Task: estimate the r2SCAN meta-GGA result for Li3AlH6 in R-3.
Answer: aa component of the lattice thermal conductivity tensor at 300 K (BTE with r2SCAN force constants) 6.94 W/mK, κ_L along b at 300 K (r2SCAN, phonon BTE) 6.94 W/mK, κ_L along c at 300 K (r2SCAN-BTE) 6.95 W/mK, Λ at κ_cum/κ_L = 0.5 (r2SCAN phonon BTE, 300 K) 28.2 nm, isotopically pure average lattice thermal conductivity at 300 K (r2SCAN, BTE) 6.99 W/mK and four-phonon scattering rate of heat-carrying phonons normalized to their total rate at 300 K (Boltzmann equation, r2SCAN functional) 7.5 %

Task: estimate the r2SCAN meta-GGA result for CuMg2InSe4 in Cm, No. 8.
Answer: aa component of the lattice thermal conductivity tensor at 300 K (BTE with r2SCAN force constants) 3.85 W/mK, κ_L along b at 300 K (r2SCAN, phonon BTE) 4.42 W/mK, κ_L along c at 300 K (r2SCAN-BTE) 3.22 W/mK, Λ at κ_cum/κ_L = 0.5 (r2SCAN phonon BTE, 300 K) 68.4 nm, isotopically pure average lattice thermal conductivity at 300 K (r2SCAN, BTE) 3.90 W/mK and four-phonon scattering rate of heat-carrying phonons normalized to their total rate at 300 K (Boltzmann equation, r2SCAN functional) 16.0 %

Task: estimate the r2SCAN+rVV10 result for MgCdSe2 in P-4m2, No. 115.
Answer: aa component of the lattice thermal conductivity tensor at 300 K (BTE with r2SCAN force constants) 7.21 W/mK, κ_L along b at 300 K (r2SCAN, phonon BTE) 7.21 W/mK, κ_L along c at 300 K (r2SCAN-BTE) 6.00 W/mK, Λ at κ_cum/κ_L = 0.5 (r2SCAN phonon BTE, 300 K) 71.8 nm, isotopically pure average lattice thermal conductivity at 300 K (r2SCAN, BTE) 7.02 W/mK and four-phonon scattering rate of heat-carrying phonons normalized to their total rate at 300 K (Boltzmann equation, r2SCAN functional) 21.6 %

Task: estimate the r2SCAN+rVV10 result for AgZnGaSe3 in Cm, No. 8.
Answer: aa component of the lattice thermal conductivity tensor at 300 K (BTE with r2SCAN force constants) 1.65 W/mK, κ_L along b at 300 K (r2SCAN, phonon BTE) 2.34 W/mK, κ_L along c at 300 K (r2SCAN-BTE) 1.47 W/mK, Λ at κ_cum/κ_L = 0.5 (r2SCAN phonon BTE, 300 K) 19.3 nm, isotopically pure average lattice thermal conductivity at 300 K (r2SCAN, BTE) 1.86 W/mK and four-phonon scattering rate of heat-carrying phonons normalized to their total rate at 300 K (Boltzmann equation, r2SCAN functional) 33.6 %

Task: estimate the r2SCAN meta-GGA result for Cu2Ta4O11 in C2/c.
Answer: aa component of the lattice thermal conductivity tensor at 300 K (BTE with r2SCAN force constants) 1.25 W/mK, κ_L along b at 300 K (r2SCAN, phonon BTE) 1.30 W/mK, κ_L along c at 300 K (r2SCAN-BTE) 2.03 W/mK, Λ at κ_cum/κ_L = 0.5 (r2SCAN phonon BTE, 300 K) 2.5 nm, isotopically pure average lattice thermal conductivity at 300 K (r2SCAN, BTE) 1.56 W/mK and four-phonon scattering rate of heat-carrying phonons normalized to their total rate at 300 K (Boltzmann equation, r2SCAN functional) 20.8 %

Task: estimate the r2SCAN+rVV10 result for Al4SnSb2Te in I-42m.
Answer: aa component of the lattice thermal conductivity tensor at 300 K (BTE with r2SCAN force constants) 28.18 W/mK, κ_L along b at 300 K (r2SCAN, phonon BTE) 28.18 W/mK, κ_L along c at 300 K (r2SCAN-BTE) 24.74 W/mK, Λ at κ_cum/κ_L = 0.5 (r2SCAN phonon BTE, 300 K) 266.4 nm, isotopically pure average lattice thermal conductivity at 300 K (r2SCAN, BTE) 28.57 W/mK and Γ_4ph/Γ_total of heat-carrying phonons (r2SCAN+vdW, 300 K) 14.4 %

Q: What does r2SCAN+rVV10 give for tetradymite-type Sb2Te2Se?
A: The aa component of the lattice thermal conductivity tensor at 300 K (BTE with r2SCAN force constants) is 2.54 W/mK, the κ_L along b at 300 K (r2SCAN, phonon BTE) is 2.54 W/mK, the κ_L along c at 300 K (r2SCAN-BTE) is 0.68 W/mK, the Λ at κ_cum/κ_L = 0.5 (r2SCAN phonon BTE, 300 K) is 21.2 nm, the isotopically pure average lattice thermal conductivity at 300 K (r2SCAN, BTE) is 1.93 W/mK and the four-phonon scattering rate of heat-carrying phonons normalized to their total rate at 300 K (Boltzmann equation, r2SCAN functional) is 9.6 %.

Task: estimate the r2SCAN meta-GGA result for stannite copper zinc germanium sulfide.
Answer: aa component of the lattice thermal conductivity tensor at 300 K (BTE with r2SCAN force constants) 9.76 W/mK, κ_L along b at 300 K (r2SCAN, phonon BTE) 9.76 W/mK, κ_L along c at 300 K (r2SCAN-BTE) 8.49 W/mK, Λ at κ_cum/κ_L = 0.5 (r2SCAN phonon BTE, 300 K) 171.0 nm, isotopically pure average lattice thermal conductivity at 300 K (r2SCAN, BTE) 9.44 W/mK and four-phonon scattering rate of heat-carrying phonons normalized to their total rate at 300 K (Boltzmann equation, r2SCAN functional) 14.0 %